Within LAK on r²SCAN geometries, the nearest metal to an H on metal at an O vacancy holding one H (charge -1; with two electrons trapped on metals) in amorphous oxide with a metal composition of In:Ga:Zn = 5:1:6 (remark: such values missed their lab check; a learned potential made the glass; most sites may ionize in a larger cell; some sites aren't minima in HSE06; some sites include a lasting rearrangement of the glass; most sites are probably less stable than at charge +1) is found to have a size of the quadrupole coupling C_Q of ⁶⁷Zn (mean over 13 sites where that is Zn) of 18.8 MHz, a size of the quadrupole coupling C_Q of ⁶⁷Zn (lowest of 13 sites where that is Zn) of 7.0 MHz, a size of the quadrupole coupling C_Q of ⁶⁷Zn (highest of 13 sites where that is Zn) of 29.3 MHz and a scatter (1σ) of the size of the quadrupole coupling C_Q of ⁶⁷Zn (over 13 sites where that is Zn) of 6.0 MHz.

A metal with a share of the trapped electrons at an O vacancy holding one H (charge -1; with two electrons trapped on metals) in amorphous In-Zn-O with In:Zn = 1:5 was studied in HSE06 on r²SCAN geometries (remark: such values missed their lab check; a learned potential made the glass; most sites may ionize in a larger cell; some sites include a lasting rearrangement of the glass; most sites are probably less stable than at charge +1), where its size of the quadrupole coupling C_Q of ⁶⁷Zn (mean over 22 sites where that is Zn) equals 24.5 MHz, its size of the quadrupole coupling C_Q of ⁶⁷Zn (lowest of 22 sites where that is Zn) equals 11.1 MHz, its size of the quadrupole coupling C_Q of ⁶⁷Zn (highest of 22 sites where that is Zn) equals 45.8 MHz, its scatter (1σ) of the size of the quadrupole coupling C_Q of ⁶⁷Zn (over 22 sites where that is Zn) equals 11.1 MHz, its size of the quadrupole coupling C_Q of ⁶⁷Zn (mean over the 4 sites where it's bonded to 2 O) equals 41.6 MHz and its size of the quadrupole coupling C_Q of ⁶⁷Zn (mean over the 4 sites where it's bonded to 2 O and 1 H) equals 27.8 MHz.

Within HSE06 on r²SCAN geometries, the nearest metal to an H on metal at interstitial H (charge -1) in melt-quenched amorphous InGaZnO4 (quench rate 3 K/ps) (remark: such values missed their lab check; a learned potential made the glass; some sites include a lasting rearrangement of the glass; most sites probably have a lower form) is found to have a size of the quadrupole coupling C_Q of ⁶⁷Zn (mean over 16 sites where that is Zn) of 20.6 MHz, a size of the quadrupole coupling C_Q of ⁶⁷Zn (lowest of 16 sites where that is Zn) of 6.0 MHz, a size of the quadrupole coupling C_Q of ⁶⁷Zn (highest of 16 sites where that is Zn) of 37.5 MHz, a scatter (1σ) of the size of the quadrupole coupling C_Q of ⁶⁷Zn (over 16 sites where that is Zn) of 10.1 MHz and a size of the quadrupole coupling C_Q of ⁶⁷Zn (mean over the 6 sites where it's bonded to 4 O and 1 H) of 20.8 MHz.

The nearest metal to an H on metal at an O vacancy holding two H (charge 0) in amorphous In-Zn-O with In:Zn = 1:1 was studied in LAK on r²SCAN geometries (remark: such values missed their lab check; a learned potential made the glass; some sites aren't minima in HSE06; some sites include a lasting rearrangement of the glass), where its size of the quadrupole coupling C_Q of ⁶⁷Zn (mean over 5 sites where that is Zn) equals 21.5 MHz, its size of the quadrupole coupling C_Q of ⁶⁷Zn (lowest of 5 sites where that is Zn) equals 10.0 MHz, its size of the quadrupole coupling C_Q of ⁶⁷Zn (highest of 5 sites where that is Zn) equals 33.7 MHz and its scatter (1σ) of the size of the quadrupole coupling C_Q of ⁶⁷Zn (over 5 sites where that is Zn) equals 8.6 MHz.